DFT results

Sr3Ga4O9 (space group P-1), interstitial Li by the study of a defect (r2SCAN, against HSE06's band edges, with one trapped carrier's self-interaction removed) → E_f(defect) at E_F = (E_V + E_C)/2 for the most favorable chemical potentials -0.49 eV, interstitial formation energy at mid-gap (elemental reference) -1.75 eV
15R-SZn, substitutional C impurity at the S site (CS) by the study of a defect (r2SCAN, against HSE06's band edges) → E_f(defect) at E_F = (E_V + E_C)/2 for the most favorable chemical potentials 3.73 eV
BaSc2Te4 (space group Pnma), Mg on Sc's site by the study of a defect (r2SCAN+rVV10, against HSE06's band edges) → E_f(defect) at E_F = (E_V + E_C)/2 for the most favorable chemical potentials 0.02 eV
orthorhombic Y₃AlO₆ (yttrium aluminum oxide) (space group Cmc2₁, #36), interstitial Cl atom (Clᵢ) by the study of a defect (r2SCAN, against HSE06's band edges) → E_f(defect) at E_F = (E_V + E_C)/2 for the most favorable chemical potentials 3.87 eV, interstitial formation energy at mid-gap (elemental reference) 2.67 eV
delta′-SrSiO3 (space group P21/c), Mo on Si's site by the study of a defect (r2SCAN, against HSE06's band edges) → E_f(defect) at E_F = (E_V + E_C)/2 for the most favorable chemical potentials 1.55 eV
orthorhombic Y₂HfO₅ (yttrium hafnium oxide) (space group Cmcm, #63), interstitial S atom (Sᵢ) by the study of a defect (r2SCAN, against HSE06's band edges) → E_f(defect) at E_F = (E_V + E_C)/2 for the most favorable chemical potentials 1.95 eV, interstitial formation energy at mid-gap (elemental reference) 1.49 eV
triclinic CaO₈Si₃Zn (space group P1̄, #2), interstitial H atom (Hᵢ) by the study of a defect (r2SCAN, against HSE06's band edges) → E_f(defect) at E_F = (E_V + E_C)/2 for the most favorable chemical potentials 0.98 eV
CuBe2GaS4 (space group I-42m), Zn on Ga's site by the study of a defect (r2SCAN, against HSE06's band edges, with one trapped carrier's self-interaction removed) → E_f(defect) at E_F = (E_V + E_C)/2 for the most favorable chemical potentials -0.39 eV